Computed values

compound & space group & case & method & remark & result \\
\hline
Zn2ScAl3O8 & Cm & - & DFT-PBE & doubtful & hole mass (harmonic mean over directions) 2.223 m_e \\
MgHgSeTe & Pmm2, No. 25 & fixed MgMnSeTe cell & DFT (r2SCAN) & - & hole mass (harmonic mean over directions) 0.238 m_e \\
Ba2ZrTiO6 & P4/mmm, No. 123 & pressurized to 16 GPa & DFT-PBEsol & doubtful & hole mass (harmonic mean over directions) 1.108 m_e \\
LiBGeO4 & I-4 & -2.4% biaxial strain in the (001) plane & r2SCAN+D3(BJ) & doubtful & hole mass (harmonic mean over directions) 3.523 m_e \\
Tl6SeO6 & R-3, No. 148 & fixed Tl6TeO6 cell & mBJ & - & hole mass (harmonic mean over directions) 1.010 m_e \\
Na4HgP2 & R-3m, No. 166 & - & DFT (r2SCAN) & - & hole mass (harmonic mean over directions) 0.816 m_e \\
In2Ga3AlP6 & Cm, No. 8 & - & DFT-PBEsol & - & hole mass (harmonic mean over directions) 0.256 m_e \\
Pb2ZrTiO6 & Pmm2 & +1.5% biaxial strain in the (001) plane & DFT (LDA) & doubtful: the cells may differ in a second way, such as a distortion that only some of them made, so their differences needn't come from the stated change & hole mass (harmonic mean over directions) 0.522 m_e \\
Sc4GaN5 & Immm, No. 71 & - & DFT-PBEsol & - & hole mass (harmonic mean over directions) 0.405 m_e; shear modulus (Hill average) 143.8 GPa; Young's modulus (Hill average) 352.0 GPa; Poisson's ratio (Hill average) 0.224; longitudinal speed of sound in a polycrystal 9.090 km/s \\
Sn5MgO6 & P4mm, No. 99 & +2.25% biaxial strain in (001), no Poisson relaxation & rev-vdW-DF2 & - & hole mass (harmonic mean over directions) 1.511 m_e; energy relative to the unstrained cell 8.926 meV/atom; mean in-plane stress, positive in tension 3.519 GPa \\
Sc2InGaSe6 & R3 & +1% biaxial strain in the (0001) plane & DFT-PBE & doubtful: the gap is so narrow that the bands may be inverted & hole mass (harmonic mean over directions) 0.647 m_e \\
Zr3GeO8 & Pmmm, No. 47 & - & DFT-PBE & - & hole mass (harmonic mean over directions) 2.163 m_e; shear modulus (Hill average) 91.29 GPa; Young's modulus (Hill average) 236.4 GPa; Poisson's ratio (Hill average) 0.295; longitudinal speed of sound in a polycrystal 7.690 km/s \\
Mo2SSeTe2 & Cm, No. 8 & - & rVV10 & - & hole mass (harmonic mean over directions) 1.460 m_e \\
In3GaN4 & C2/m, No. 12 & - & DFT-PBE & doubtful & hole mass (harmonic mean over directions) 0.568 m_e \\
Sc2In2AlN5 & R3m, No. 160 & uniaxial strain ε = -0.75% along [0001] & DFT-PBEsol & - & hole mass (harmonic mean over directions) 0.569 m_e; energy relative to the unstrained cell 0.792 meV/atom; uniaxial stress, positive in tension -2.837 GPa \\
NiAs-type MgTe & - & - & BLYP & - & hole mass (harmonic mean over directions) 0.274 m_e \\